| Crystal | Case | Method | Remark | Result |
|---|---|---|---|---|
| the 180° domain wall on (100) in polar orthorhombic (Pca21) HfO2 | with the tetragonal pattern kept and the polar layers in register | PBEsol | not checked against measurements | wall energy 239.3 mJ/m²; barrier for the whole wall to move one step (with oxygen staying in its cation tetrahedron) 117.4 mJ/m²; change in polarization across the wall (with oxygen staying in its cation tetrahedron) 108.7 μC/cm² |
| 180° (010) wall between ferroelectric domains of Pca21 orthorhombic ZrO2 | tetragonal pattern, in-register polar layers, -2% biaxial strain perpendicular to the polar axis | HSE06 on r²SCAN+rVV10 geometries | not checked against measurements | wall energy 302.9 mJ/m²; barrier for the whole wall to move one step (with oxygen staying in its cation tetrahedron) 32.6 mJ/m² |
| 180° (010) wall between ferroelectric domains of Pca21 orthorhombic Hf0.5Zr0.5O2 | with the tetragonal pattern reversed and the polar layers in register, which is locally Pbca, cations ordered in planes that alternate along c, at -1% biaxial strain across the polar axis | HSE06 on r²SCAN+rVV10 geometries | not checked against measurements | wall energy -31.1 mJ/m²; barrier for the whole wall to move one step (with oxygen crossing the cation plane) 233.5 mJ/m² |